[HSE06+D3] 1T-hafnium(IV) sulfide in No. 164: formation energy from the elements = -1.77 eV atom⁻¹
[r2SCAN+rVV10] triclinic BaCaCl8 in No. 2: formation energy from the elements = -1.77 eV atom⁻¹
[DFT-r2SCAN] Li2Mo2O7 in C2/m: formation energy from the elements = -2.20 eV atom⁻¹
[DFT-r2SCAN] trigonal CaB8O6 in No. 147: formation energy from the elements = -1.67 eV atom⁻¹